We ran rev-vdW-DF2 on the reaction [Cu(iPr-amd)]2(g) → 2 Cu(s) + 15/2 C(s) + 2 N2(g) + 17/2 CH4(g) (iPr-amd: N,N'-diisopropylacetamidinate) (remark: this method missed its lab check, putting depositions too far uphill) and found that its electronic reaction energy is -4.00 eV, its reaction free energy with each gas at 1 bar (200 °C) is -11.11 eV, its reaction free energy with each gas at 1 bar (300 °C) is -12.42 eV and its reaction free energy with each gas at 1 bar (400 °C) is -13.70 eV.
We ran rev-vdW-DF2 on the reaction [CoCl2]2(g) + 8 SiHCl3(g) → Co2Si(s) + 7 SiCl4(g) + 4 H2(g) (remark: this method missed its lab check, putting depositions too far uphill) and found that its electronic reaction energy is -5.72 eV, its reaction free energy with each gas at 1 bar (200 °C) is -5.85 eV, its reaction free energy with each gas at 1 bar (300 °C) is -5.85 eV and its reaction free energy with each gas at 1 bar (400 °C) is -5.84 eV.